Simulation summary

At the r2SCAN+rVV10 level, the 180° domain wall on (10-10) in wurtzite Al0.250Ga0.750N (the zigzag inversion boundary IDB*, one random arrangement of 216 sites) (remark: not checked against measurements) shows a domain wall energy of 329 mJ/m² and a mean barrier for uniform one-step translation of the domain wall without kinks or nuclei of 567 mJ/m².
According to RPBE//rev-vdW-DF2, the elementary step IrF5* → IrF4* + F* on the Si-terminated (011) surface of IrSi (axes b < a < c) has a forward activation barrier from the adsorbed reactant of 0.13 eV.
According to HSE06, a titanium vacancy (VTi) in tetragonal SrTiO3 (charge -1, spin 1/2, about C1 symmetry, nucleus: O with 1 O at 1.32 Å, 1 Ti at 2.39 Å and 4 Sr at 2.74 to 2.84 Å, 1.32 Å from the atom with the most spin) (remark: this charge is never the stable one; the state is in doubt; some of the distortion may be the host's own) has a ¹⁷O HFC principal value A_ii (lowest in magnitude) of 33.5 MHz, a ¹⁷O principal hyperfine coupling constant (middle by magnitude) of 37.0 MHz, an oxygen-17 hyperfine interaction tensor eigenvalue farthest from zero of -191 MHz and a core-polarisation term of the isotropic ¹⁷O HFCC of 61.8 MHz.
According to RPBE, aluminum at the coincidence-lattice interface of iridium (111) with the (0001) face of β-phase Si3N4 (1.60 nm² of interface per solute atom, surface cell ratio 25:3, relative rotation 30°, residual Si3N4 strain 3.2% / 3.2%) (remark: the same calculation in r2SCAN missed its lab check; an idealized interface, with no sites tried inside the Si3N4; includes a transfer of charge that parted faces wouldn't have) has an effect of solute on work of separation, per solute atom, Rice-Wang (positive = cohesion-enhancing, negative = embrittling), Si3N4-side fracture surface carrying the solute of 2.26 eV.